Formula; System; Theory; Remark; Result
gas-phase oxygen transfer Mo(EtCp)2 + N2O → MoO(EtCp)2 + N2; -; r2SCAN-D4//ωB97X-D3(BJ); the same calculation in ωB97M-V missed its lab check on transition metals' reaction enthalpies; reaction enthalpy at 298 K -333.5 kJ/mol
the gas-phase ligand exchange RhF6 + Zn(C2H5)2 → Rh(C2H5)F5 + Zn(C2H5)F; -; r2SCAN-D4//ωB97X-D3(BJ); "not checked against measurements; a species has a lower, rearranged form; a species is a high-lying quartet, not what would really form"; reaction enthalpy at 298 K -180.9 kJ/mol
homogeneous gas-phase protolytic reaction between MoI4 and H2O2 producing Mo(OOH)I3 and HI; -; CCSD(T)//ωB97X-D3(BJ); the same calculation in ωB97M-V missed its lab check on transition metals' reaction enthalpies; reaction enthalpy at 298 K 14.9 kJ/mol
the gas-phase protolysis Co(tmeda)Cl2 + CH3CH(CH3)OH → Co(CH3CH(CH3)O)(tmeda)Cl + HCl; tmeda: tetramethylethylenediamine; PW6B95-D3(BJ)//ωB97X-D3(BJ); the same calculation in ωB97M-V missed its lab check on transition metals' reaction enthalpies; reaction enthalpy at 298 K 88.2 kJ/mol
the gas-phase addition MoOCl3 + N2H4 → Mo(NH2NH)(OH)Cl3; -; PW6B95-D3(BJ)//ωB97X-D3(BJ); not checked against measurements; reaction enthalpy at 298 K -49.9 kJ/mol
gas-phase ligand exchange NiCl2 + Si(CH3)3(N(CH3)2) → Ni(N(CH3)2)Cl + SiCl(CH3)3; -; r2SCAN-D4//ωB97X-D3(BJ); not checked against measurements; reaction enthalpy at 298 K -10.4 kJ/mol
gas-phase protolysis Pt(MeCp)(CH3)3 + CH3C(O)OH → Pt(CH3C(O)O)(CH3)3 + MeCpH; MeCpH: 1-methylcyclopentadiene; PW6B95-D3(BJ)//ωB97X-D3(BJ); the same calculation in ωB97M-V missed its lab check on transition metals' reaction enthalpies; reaction enthalpy at 298 K 52.9 kJ/mol
gas-phase ligand exchange Rh(EtCp)(CO)2 + Al(CH3)3 → Rh(CH3)(CO)2 + Al(EtCp)(CH3)2; -; ωB97M-V//ωB97X-D3(BJ); not checked against measurements; "reaction enthalpy at 298 K 151.3 kJ/mol; Gibbs energy of reaction at 100 °C and 1 bar 144.5 kJ/mol; Gibbs energy of reaction at 200 °C and 1 bar 142.3 kJ/mol; Gibbs energy of reaction at 300 °C and 1 bar 140.0 kJ/mol; Gibbs energy of reaction at 400 °C and 1 bar 137.7 kJ/mol"
gas-phase abstraction Co(Me-amd)2 + H → Co(CH3NC(CH3)NCH2)(Me-amd) + H2; Me-amd: N,N'-dimethylacetamidinate; PW6B95-D3(BJ)//ωB97X-D3(BJ); "the same calculation in ωB97M-V missed its lab check on transition metals' reaction enthalpies; spin-contaminated"; reaction enthalpy at 298 K -88.5 kJ/mol
vapor-phase SiHCl insertion into a bond of Al(CH3)2Cl producing Al(SiHCl2)(CH3)2; -; PBE0-D3(BJ)//ωB97X-D3(BJ); -; reaction enthalpy at 298 K -132.8 kJ/mol
protolytic ligand exchange Ir(Me-amd)(CO)2 + HCOOH → Ir(HCOO)(CO)2 + HMe-amd in the gas phase; HMe-amd: N,N'-dimethylacetamidine, Me-amd: N,N'-dimethylacetamidinate; ωB97M-V//ωB97X-D3(BJ); this method missed its lab check on transition metals' reaction enthalpies; "reaction enthalpy at 298 K 29.2 kJ/mol; Gibbs energy of reaction at 100 °C and 1 bar 28.2 kJ/mol; Gibbs energy of reaction at 200 °C and 1 bar 26.4 kJ/mol; Gibbs energy of reaction at 300 °C and 1 bar 24.4 kJ/mol; Gibbs energy of reaction at 400 °C and 1 bar 22.1 kJ/mol"
homogeneous gas-phase protolytic reaction between InH2Cl and H2 producing InH3 and HCl; -; ωB97M-V//ωB97X-D3(BJ); -; "reaction enthalpy at 298 K 110.8 kJ/mol; Gibbs energy of reaction at 100 °C and 1 bar 107.4 kJ/mol; Gibbs energy of reaction at 200 °C and 1 bar 106.7 kJ/mol; Gibbs energy of reaction at 300 °C and 1 bar 106.3 kJ/mol; Gibbs energy of reaction at 400 °C and 1 bar 106.0 kJ/mol"